Computed values

compound  case  method  remark  result
InGaZnO4 with an amorphous structure  Ga atom (bonded to 4 O; 3.31 Å from the defect) at interstitial H (charge +1; as a hydroxyl; nearest metals Zn at 2.3 Å, Zn at 2.3 Å, Zn at 2.6 Å, Zn at 2.6 Å and In at 2.8 Å)  r²SCAN  such values missed their lab check; a learned potential made the glass; the sign means little, as η is near 1  NQCC C_Q for Ga-71 -14.2 MHz; quadrupole asymmetry parameter η 0.92
amorphous In-Ga-Zn oxide (In:Ga:Zn = 1:4:1)  Ga atom (bonded to 5 O; 3.35 Å from the defect) at an O vacancy (charge +2; the missing O was bonded to 1 In and 2 Ga; nearest metals Ga at 1.7 Å, Ga at 2.1 Å, In at 2.8 Å, Zn at 3.0 Å and Ga at 3.4 Å)  LAK on r2SCAN geometries  such values missed their lab check; a learned potential made the glass  NQCC C_Q for Ga-71 -9.4 MHz
amorphous In-Ga-Zn oxide (In:Ga:Zn = 1:2:1)  Ga atom (bonded to 4 O; 3.91 Å from the defect) at interstitial H (charge -1; as a hydroxyl; nearest metals Ga at 2.4 Å, In at 2.5 Å, Ga at 3.0 Å, In at 3.3 Å and Ga at 3.3 Å)  LAK on r2SCAN geometries  such values missed their lab check; a learned potential made the glass; metals trap two of the electrons, and in HSE06 such forms are almost never as stable as charge +1; includes a lasting rearrangement of the glass; the sign means little, as η is near 1  NQCC C_Q for Ga-71 14.8 MHz
Ga2O3 with an amorphous structure  Ga atom (bonded to 4 O and 1 H; to 4 O without the defect; 1.96 Å from the defect) at interstitial H (charge -1; as H on metal; nearest metals Ga at 1.6 Å, Ga at 2.0 Å, Ga at 2.7 Å, Ga at 2.8 Å and Ga at 3.2 Å)  LAK on r2SCAN geometries  such values missed their lab check; a learned potential made the glass; usually not the lowest form at this charge; the sign means little, as η is near 1  NQCC C_Q for Ga-71 -14.5 MHz